First-principles data

According to PBEsol ΔSCF on r2SCAN+rVV10 geometries, a Mn atom (in CHMnO2; bonded to O, and to 3 O of the surface) of the adsorbed product of the step O-Mn(EtCp)* + HCOOH → O-Mn(O2CH)* + EtCpH (earlier: Mn(EtCp)2 binds at O-H and loses EtCp as EtCpH) on hydroxylated α-cristobalite SiO2(101) (single silanols, 4.9 OH/nm²) (coverage 0.61 per nm²) (remark: its lab check passed, but had no case like this; its calibration, in a metal, may not carry over; the product may have lower forms; less sure, as electrons probably drifted into a level that the hole pulls down; about the mean of a spin-split line; less sure for a transition metal in a compound) has a Mn 2p3/2 core-level binding energy (CLBE, from the surface's pre-adsorption vacuum level, aligned to one measured peak) of 647.04 eV.